Calculated properties

compound  space group  theory  separation of the n-type and p-type Fermi-level pinning energies [eV]
Ga2 Mg1 Te4  Pc, No. 7  derived from HSE06, and from the study of doping limits (r²SCAN+rVV10, against HSE06's band edges)  0.71
Zn4PS2Br  I-42m  derived from HSE06, and from the study of doping limits (r²SCAN, against HSE06's band edges)  0.57
Cs6 Ge8 Mg1  Pa-3, No. 205  derived from HSE06, and from the study of doping limits (r²SCAN, against HSE06's band edges)  1.02
Al1 Cu1 Mg2 Te4  I-4, No. 82  derived from HSE06, and from the study of doping limits (r²SCAN+rVV10, against HSE06's band edges)  0.81